r²SCAN+rVV10 gives hexagonal CsSb4O6Cl (P6/mmm) a density of 4.59 g/cm³, an energy above competing phases of 76 meV/atom and a cohesive energy of 4.05 eV/atom.
r²SCAN gives hexagonal intermetallic LaPtIn (P-62m) a density of 10.35 g/cm³, an energy above competing phases of -62 meV/atom, a cohesive energy of 5.11 eV/atom and a states at Fermi level of 0.79 per eV per atom.
r²SCAN+U predicts that FrCo2F7 (P4/mmm) has a density of 5.06 g/cm³ and an energy above competing phases of 19 meV/atom.
r²SCAN gives Li2CuN (Pna21) a density of 3.75 g/cm³, an energy above competing phases of 170 meV/atom and a cohesive energy of 3.16 eV/atom.
r²SCAN+rVV10 predicts that cubic thallium hexachloroplatinate (Tl2PtCl6) (Fm-3m) has a density of 5.95 g/cm³, an energy above competing phases of -126 meV/atom and a cohesive energy of 3.12 eV/atom. Experiment gives Tl2PtCl6 (Fm-3m) a density of 5.76 g/cm³ (290 K).
PBE+U predicts that rhombohedral magnesium manganese rhenium oxide MgMn2ReO6 (R3) has a density of 6.00 g/cm³ and a states at Fermi level of 0.38 per eV per atom.
r²SCAN gives hexagonal titanium cobalt carbide Ti4CoC3 (P6_3/mmc) a density of 5.30 g/cm³, an energy above competing phases of 118 meV/atom, a cohesive energy of 6.52 eV/atom and a states at Fermi level of 0.30 per eV per atom.
r²SCAN+D4 predicts that monoclinic As4S7 (P2_1) has a density of 2.66 g/cm³ and an energy above competing phases of 169 meV/atom.
r²SCAN+U predicts that LiFeF4 (I41md) has a density of 3.58 g/cm³ and an energy above competing phases of -2 meV/atom.
r²SCAN+U gives triclinic sodium nickel ruthenium oxide Na2Ni3RuO8 (P-1) a density of 4.58 g/cm³.
GGA-PBE gives NbHS2 (P63/mmc) a density of 3.66 g/cm³, an energy above competing phases of -17 meV/atom and a cohesive energy of 4.71 eV/atom.
r²SCAN predicts that ScCuSn (P63mc) (no spin) has a density of 6.59 g/cm³, a cohesive energy of 4.32 eV/atom and a states at Fermi level of 0.15 per eV per atom.
r²SCAN gives tetragonal barium cadmium hydride BaCdH4 (I-42m) a density of 4.00 g/cm³ and a cohesive energy of 2.36 eV/atom.
r²SCAN gives rhombohedral barium iron titanium oxide Ba2FeTiO6 (R-3m) a density of 5.89 g/cm³, an energy above competing phases of 0 meV/atom and a cohesive energy of 5.88 eV/atom.
r²SCAN gives cubic intermetallic CeNi4Tl (F-43m) a density of 10.85 g/cm³, an energy above competing phases of 61 meV/atom, a cohesive energy of 4.34 eV/atom and a states at Fermi level of 1.11 per eV per atom.
r²SCAN+rVV10 gives rhombohedral silver titanium chloride Ag2TiCl6 (R-3) a density of 3.91 g/cm³, an energy above competing phases of 6 meV/atom and a cohesive energy of 3.45 eV/atom.
r²SCAN+U gives gamma-iron orthosilicate a density of 4.81 g/cm³ and an energy above competing phases of 17 meV/atom. When it is measured, the density is 4.848 g/cm³ (γ, spinel type, X-ray density).
r²SCAN predicts that monoclinic iron arsenide FeAs4 (C2/m) has a density of 6.52 g/cm³, an energy above competing phases of 12 meV/atom and a cohesive energy of 3.30 eV/atom.
r²SCAN predicts that hexagonal intermetallic MgAuIn (P-62m) has a density of 9.20 g/cm³, an energy above competing phases of -7 meV/atom, a cohesive energy of 2.93 eV/atom and a states at Fermi level of 0.30 per eV per atom.
r²SCAN+rVV10 predicts that tetragonal cesium manganese fluoride CsMn2F6 (P4_12_12) has a density of 4.11 g/cm³, an energy above competing phases of -9 meV/atom, a cohesive energy of 4.46 eV/atom and a states at Fermi level of 0.20 per eV per atom.
GGA-PBE gives hexagonal intermetallic GdPt2Pb (P6_3/mmc) a density of 14.30 g/cm³, an energy above competing phases of 78 meV/atom, a cohesive energy of 5.17 eV/atom and a states at Fermi level of 0.56 per eV per atom.
r²SCAN gives hexagonal BaFeSiH6 (P-6m2) a density of 4.48 g/cm³, a cohesive energy of 2.89 eV/atom and a states at Fermi level of 0.15 per eV per atom.
r²SCAN+rVV10 predicts that Zr2SbSe5I (P21/m) (no spin) has a density of 5.36 g/cm³ and a cohesive energy of 4.45 eV/atom.
r²SCAN gives monoclinic strontium calcium hafnium oxide SrCaHf2O6 (P2_1/m) a density of 7.31 g/cm³, an energy above competing phases of 11 meV/atom and a cohesive energy of 7.01 eV/atom.
r²SCAN+rVV10 gives Ca5Ru (I4/m) a density of 2.34 g/cm³, an energy above competing phases of 103 meV/atom, a cohesive energy of 2.86 eV/atom and a states at Fermi level of 0.77 per eV per atom.
r²SCAN gives orthorhombic V2PoO7 (F222) a density of 3.39 g/cm³, an energy above competing phases of 204 meV/atom and a cohesive energy of 5.01 eV/atom.
r²SCAN+rVV10 gives tetragonal cadmium indium selenide (CdIn2Se4) (I-42m) a density of 5.48 g/cm³, an energy above competing phases of -22 meV/atom and a cohesive energy of 3.20 eV/atom. In the lab, CdIn2Se4 (tetragonal pseudocubic, P-42m) shows a density of 5.54 g/cm³.
r²SCAN+U gives NaFeTcCl6 (C2) a density of 3.07 g/cm³ and an energy above competing phases of 41 meV/atom.
r²SCAN+U predicts that rhombohedral lutetium chromium fluoride Lu3Cr2F15 (R-3m) has a density of 4.47 g/cm³ and an energy above competing phases of 46 meV/atom.
r²SCAN predicts that pyrochlore TlTaO3 has a density of 9.50 g/cm³, an energy above competing phases of -56 meV/atom and a cohesive energy of 6.19 eV/atom.
GGA-PBE predicts that monoclinic potassium lithium platinum oxide K3LiPt2O6 (C2/m) (spin-restricted) has a density of 6.45 g/cm³ and a cohesive energy of 3.97 eV/atom.
r²SCAN+rVV10 gives orthorhombic Bi4O5S (Pmn2_1) a density of 9.14 g/cm³, a cohesive energy of 3.92 eV/atom and a states at Fermi level of 0.042 per eV per atom.